1. InGaZnO4 (amorphous, low density, 4.75 g/cm³), O atom (bonded to 2 In and 1 Zn; 3.63 Å from the defect) at an O vacancy holding two H (charge +2; as one H on metal and a hydroxyl; the missing O was bonded to 1 In and 3 Zn; nearest metals Zn at 1.9 Å, In at 1.9 Å, Zn at 2.0 Å, Zn at 3.1 Å and Zn at 3.2 Å): HSE06 on r²SCAN geometries (remark: such values missed their lab check; a learned potential made the glass; the sign means little, as η is near 1) C_Q (e²qQ/h) of ¹⁷O 3.73 MHz